DFT results

fluorine substituting for oxygen in amorphous indium gallium zinc oxide (In:Ga:Zn = 3:2:1), at an O site originally bonded to Ga at 1.85 Å, Ga at 1.88 Å, In at 2.20 Å by DFT-r2SCAN (remark: a learned potential made the glass; not checked against measurements; one site in one model) → Fermi level, counted upwards from the conduction band minimum, at which the ion takes two electrons and parts into a neutral O vacancy and a distant ion (charge +1) 0.76 eV
Cl_O defect in a-Ga-Zn-O (Ga/Zn = 1/5), at an O site originally bonded to Zn at 1.96 Å, Zn at 2.00 Å, Zn at 2.02 Å, Zn at 2.03 Å by DFT-r2SCAN (remark: a learned potential made the glass; not checked against measurements; one site in one model) → Fermi level, counted upwards from the conduction band minimum, at which the ion takes two electrons and parts into a neutral O vacancy and a distant ion (charge +1) 0.62 eV